When $\mathrm{As_{C}}$-$\mathrm{C_{i}}$ in C (space group Fd$\bar{3}$m, no. 227) (charge state -1, Cs symmetry) is calculated with RPBE at r2SCAN's lattice (remark: the defect has a further local mode, which wasn't calculated), the average distance between the defect C atom and 3 neighboring C atoms is 1.365 angstrom.